First-principles data

[DFT-r2SCAN] amorphous Ta56Ni24Al20 (remark: a learned potential made the glass): density (d) = 12.68 g/cm³, mean coordination number = 12.4, bond length (mean) = 2.830 Å, energy of formation from the elements = -0.115 eV atom⁻¹
[r2SCAN+rVV10] zirconium aluminum hafnium oxide glass (Al/(Zr+Al+Hf) = 0.33, Hf/(Zr+Al+Hf) = 0.1) (remark: a learned potential made the glass): density (d) = 5.330 g/cm³, Young's modulus = 144 GPa, average cation CN = 5.89, bond length (mean) = 2.048 Å, energy of formation from the elements = -3.53 eV atom⁻¹
[a learned potential] amorphous As24Sb12Si10Te42.7Se11.3: mass per unit volume = 4.976 g/cm³, total atom concentration = 30.33 atoms/nm³, mean coordination number = 2.692
[r2SCAN with HSE06's shift] amorphous Sb13Ge11Se76 (remark: a learned potential made the glass): n(1550 nm) = 2.789
[r2SCAN+rVV10] SbTe₃ glass (remark: a learned potential made the glass): density (d) = 5.909 g/cm³, Young's modulus = 20.9 GPa, mean coordination number = 2.57, bond length (mean) = 2.900 Å, energy of formation from the elements = 0.0411 eV atom⁻¹
[r2SCAN+rVV10] aluminum boron silicon oxide glass (B/(Al+B+Si) = 0.37, Si/(Al+B+Si) = 0.26) (remark: a learned potential made the glass): density (d) = 2.352 g/cm³, Young's modulus = 59.1 GPa, average cation CN = 3.72, bond length (mean) = 1.612 Å, energy of formation from the elements = -2.85 eV atom⁻¹
[r2SCAN+rVV10] ITZO glass (Zn:Sn:In = 75:20:5) (remark: a learned potential made the glass): density (d) = 5.949 g/cm³, Young's modulus = 101 GPa, average cation CN = 4.60, bond length (mean) = 2.019 Å, energy of formation from the elements = -1.62 eV atom⁻¹
[r2SCAN with HSE06's shift] amorphous In53Zn36W11 oxide (remark: a learned potential made the glass): theoretical Tauc bandgap Eg = 2.77 eV, n(633 nm) = 2.113
[r2SCAN with HSE06's shift] hafnium aluminum lanthanum zirconium oxide glass (Al/(Hf+Al+La+Zr) = 0.22, La/(Hf+Al+La+Zr) = 0.19, Zr/(Hf+Al+La+Zr) = 0.17) (remark: a learned potential made the glass): theoretical Tauc bandgap Eg = 5.42 eV, n(633 nm) = 2.036
[r2SCAN+rVV10] indium silicon zirconium oxide glass (Si/(In+Si+Zr) = 0.28, Zr/(In+Si+Zr) = 0.15) (remark: a learned potential made the glass): density (d) = 5.418 g/cm³, Young's modulus = 95.4 GPa, average cation CN = 5.27, bond length (mean) = 2.037 Å, energy of formation from the elements = -2.43 eV atom⁻¹
[DFT-r2SCAN] Se-As-Ge glass (30 at.% As and 9 at.% Ge, balance Se) (remark: a learned potential made the glass): total dielectric constant (electronic + ionic) = 10.4
[r2SCAN+rVV10] Ge-Se-Te glass (38 at.% Se and 12 at.% Te, balance Ge) (remark: a learned potential made the glass): density (d) = 4.963 g/cm³, Young's modulus = 29.6 GPa, mean coordination number = 2.97, bond length (mean) = 2.539 Å, energy of formation from the elements = -0.0647 eV atom⁻¹